{"formula": "InPd₆Gd₂", "sg": "P-3m1", "xc": "r2SCAN", "K0 [GPa]": 117}
{"formula": "In₅Zn₂ZrHf₃", "sg": "Pm", "xc": "PET-OMat-S (machine-learned potential)", "K0 [GPa]": 89}